Computed values

InAlAs2(001)–In interface | r2SCAN with HSE06 band edges (remark: this method failed a lab check: a barrier's change between two contacts on one III–V crystal; this method failed a lab check: a barrier's change between two nitrides or other such compounds on Si or Ge) | electron barrier 0.723 eV | hole barrier 0.637 eV
film of Pd(110) (Fm-3m) on BiO2(100) (C2/c) | r2SCAN+rVV10 with HSE06 band edges (remark: this method failed a lab check: a barrier's change between two metals on one substrate) | electron barrier 0.141 eV | hole barrier 2.17 eV
AlAs(110)–Au interface | r2SCAN with HSE06 band edges (remark: this method failed a lab check: a barrier's change between two contacts on one III–V crystal; this method failed a lab check: a barrier's change between two nitrides or other such compounds on Si or Ge) | electron barrier 1.10 eV | hole barrier 0.891 eV [expt.: Au on AlAs: Schottky barrier for electrons 1.2 eV (n-type, typical value), Schottky barrier for holes 0.96 eV (Fermi level above valence maximum at interface, from Schottky barrier data)]
single-layer SnS on a ZrTe2 electrode | r2SCAN+rVV10 with HSE06 band edges (remark: this method failed a lab check: a barrier's change between two contacts, against spectra) | electron barrier 1.76 eV | hole barrier 0.378 eV
film of WC(10-10) (P-6m2) on KYS2(10-14) (R-3m), fit 2 | r2SCAN+rVV10 with HSE06 band edges (remark: this method failed a lab check: a barrier's change between two metals on one substrate) | electron barrier 1.45 eV | hole barrier 1.80 eV
TiAl(101)/Sr-terminated SrHfO3(010) interface | r2SCAN+rVV10 with HSE06 band edges | electron barrier 1.17 eV
P63/mmc Ta2AlC(0001) on P63/mmc MoS2(0001) | r2SCAN+rVV10 with HSE06 band edges (remark: this method failed a lab check: a barrier's change between two metals on one substrate) | electron barrier 0.651 eV | hole barrier 0.795 eV
P42/mnm MoO2(100) on P4/nmm CaHBr(001) | r2SCAN+rVV10 with HSE06 band edges (remark: this method failed a lab check: a barrier's change between two metals on one substrate) | electron barrier 3.99 eV | hole barrier 1.17 eV
film of Mo2C(101) (Pbcn) on InSiTe3(0001) (P-31m) | r2SCAN+rVV10 with HSE06 band edges (remark: this method failed a lab check: a barrier's change between two metals on one substrate) | electron barrier 0.0691 eV | hole barrier 0.804 eV
film of ZrN(100) (Fm-3m) on Nd2O3(0001) (P-3m1) | r2SCAN+rVV10 with HSE06 band edges (remark: this method failed a lab check: a barrier's change between two metals on one substrate; 4f levels left out) | electron barrier 1.17 eV | hole barrier 4.10 eV
film of V3Ge(100) (Pm-3n) on Bi4Si3O12(100) (I-43d) | r2SCAN+rVV10 with HSE06 band edges (remark: this method failed a lab check: a barrier's change between two metals on one substrate) | electron barrier 2.44 eV | hole barrier 2.39 eV
TiAl(101)/KCl(001) interface | r2SCAN+rVV10 with HSE06 band edges | electron barrier 1.78 eV